DFT results

According to HSE06 at r2SCAN's lattice, a complex of S incorporated on the C sublattice and Ga incorporated on the Si sublattice in 4H-silicon carbide (4H, q = +1, Cs symmetry) has an average distance between the defect S atom and 3 neighboring Si atoms of 2.155 Å.